Computed values

crystal  space group  system  theory  remark  result
ordered Cd0.875Hg0.125S0.25Se0.75  P3m1  neutral point defect V(Cd) (site 2 of 3), simulation box of 32 atoms  DFT-r2SCAN  -  average nearest-neighbor outward relaxation at the defect site -0.130 angstrom; maximum atomic displacement in the host lattice 0.215 angstrom
CoNiCu3  -  (11-20)-oriented film, thickness ≈ 7 Å  BLYP  -  E_vac − EF 3.79 eV
RbC2N2I3  Pmmn  Te substituting for I (1-fold site), 1 in 12  r2SCAN+rVV10  doubtful: it includes the strain energy of another functional's geometry  ΔE_sub 1.24 eV
La3SO3  R-3  neutral point defect Cu(i), simulation box of 28 atoms  r2SCAN+D3(BJ)  doubtful: the run may have ended in a false, metastable or unconverged electronic or spin state  cell spin magnetic moment 0.125 μB; maximum spin magnetic moment on a single atom 0.028 μB
GdCo9Si2  I41/amd  point defect Fe(Co) (12-fold site), 1 of 18 replaced  GAM  doubtful: it includes the strain energy of another functional's geometry  ΔE_sub -0.19 eV
InSn5Ge6Si4  P1  far pair  DFT-HSE06  doubtful: it includes the strain energy of another functional's geometry  pair binding energy (negative = bound) 0.157 eV
TiTa2Mo  Immm  (010) surface plane, 9.2 Å thin film  HISS+SOC  -  E_vac − EF 4.96 eV
Y3IrAg2  P-3m1  -  PET-OMat-S (machine-learned potential)  -  formation enthalpy -0.54 eV per atom
Hf4Ir3Cu  Pmm2  -  TM  -  N(E) within ~0.4 eV of EF 0.619 states/eV per atom
SrCo2Ga3  Cmcm  neutral Co interstitial, 24-atom cell  DFT-r2SCAN  -  N(E) within ~0.4 eV of EF 0.573 states/eV per atom; spin polarisation near the Fermi level -25.75 %; cell spin magnetic moment 8.986 μB; maximum spin magnetic moment on a single atom 1.796 μB
Zr5Ag  P4/mmm  neutral point defect V(Zr) (site 1 of 3), simulation box of 24 atoms  mBEEF  -  N(E) within ~0.4 eV of EF 1.069 states/eV per atom
titanium diselenide  P63/mmc  ultrathin sheet, 1L nanosheet  rev-vdW-DF2  doubtful  E_vac − EF 5.48 eV
MnSn4Te5  I4  -  DFT-PBEsol  -  V/N 29.6 Å³ per atom
AgZn4  C2/m  (110) surface plane, 10.5 Å thin film  HLE17  -  N(E) within ~0.2 eV of EF 0.316 states/eV per atom
Ir4Zn5  I4/mmm  (110) surface plane, 11.2 Å thin film  DFT-PBEsol  -  γ_surf 2.54 J/m²
SrZn2F6  C2/m  neutral Zn vacancy, 36-atom cell  r2SCAN+D3(BJ)-ATM  -  maximum spin magnetic moment on a single atom 0.267 μB
Sc3Zr3MnSb2  P-62m  -  DFT-HSE06  -  K0 82 GPa
Fe5CoPd4  Pmmm  -  EAM (force field)  -  K0 168 GPa
Zr4C3Si  P63/mmc  neutral point defect V(Si), simulation box of 64 atoms  DFT-HSE06  doubtful  N(E) within ~0.4 eV of EF 0.198 states/eV per atom
ordered InSe0.5S0.5  P2/m  (100) surface plane, 13.9 Å thin film  HSE03+SOC  doubtful: it includes the strain energy of another functional's geometry  γ_surf 0.73 J/m²
HfNb2Ir9  P-3m1  -  revTPSS  -  N(E) within ~0.4 eV of EF 0.480 states/eV per atom
trivanadium tetrasulfide  C2/m  (110) surface plane, 9.2 Å thin film  DFT-r2SCAN  not the ground state; doubtful  E_vac − EF 4.96 eV
Ag3Cu2Al3  R3m  -  PET-MAD-S 1.6 (machine-learned potential)  -  K0 98 GPa
La3Pd2Ag  R-3c  neutral point defect La(Ag), 24-atom supercell, referenced to the pure elements  DFT-r2SCAN  -  E_form 1.01 eV